Computed values

Mn4MoZr (space group F-43m) was studied in DFT (r2SCAN), where its max. atomic-sphere spin moment ms equals 3.20 Bohr magnetons and its altermagnetic stabilisation energy, min E_other − min EAM equals -54 meV per magnetic atom. CrCu3S2Te2 (space group Cmm2) was studied in DFT (r2SCAN), where its max. atomic-sphere spin moment ms equals 1.91 Bohr magnetons. CuTi3Zn2 (space group P4/mmm) was studied in DFT (r2SCAN), where its max. atomic-sphere spin moment ms equals 0.78 Bohr magnetons. Within DFT (r2SCAN), La3O10Os2 (space group C2/m) is found to have a max. atomic-sphere spin moment ms of 0.67 Bohr magnetons.